triclinic O40S8Ti7V (space group P1, #1) / hybrid DFT (HSE06) / calculated band gap: 3.04 eV
Na3BN2 (space group P21/c) / DFT (r2SCAN) / shear modulus: 25 GPa / Young's modulus: 66 GPa
rhombohedral F48MoSe7(10-17) (space group R-3, #148) / r2SCAN+rVV10 / surface energy: 0.11 J/m2
triclinic AsIn3Se6 (space group P-1, #2), neutral V_In defect, indium-rich environment / DFT (r2SCAN) / formation energy: 2.59 eV
orthorhombic Ge2Sb2Y5 (space group Cmce, #64) / r2SCAN+rVV10 / shear modulus: 38 GPa / Young's modulus: 97 GPa
tetragonal InOTh (space group P4/nmm, #129) / DFT (r2SCAN) / formation energy: -2.17 eV/atom
monoclinic Hf7Mg16O32Ta (space group C2/m, #12) / DFT (r2SCAN) (remark: the magnetic order is undecided) / net magnetic moment: 0.02 μB/atom
tetragonal Ga4NiZn (space group I4/mcm, #140) / r2SCAN+rVV10 / bulk modulus: 102 GPa
monoclinic Ba2GeN (space group P21/c, #14) / DFT (r2SCAN) / formation energy: -0.66 eV/atom
monoclinic P2Se6Sr2 (space group P21/c, #14) / r2SCAN+rVV10 / shear modulus: 16 GPa / Young's modulus: 42 GPa
rhombohedral InNbO3 (space group R-3, #148) / r2SCAN+rVV10 / calculated band gap: 0.69 eV
CuIn2PSe2 (space group I-4m2) / DD-r2SCANH with spin-orbit coupling / calculated band gap: 0.59 eV